Calculated properties

Q: What does MS-B86bl give for monoclinic CsRbAg6Se4 [Cm] (remark: doubtful: it includes the strain energy of another functional's geometry)?
A: The CsAg3Se2–RbAg3Se2 mixing energy (C2/m endmembers as reference) is 1.504 meV atom⁻¹.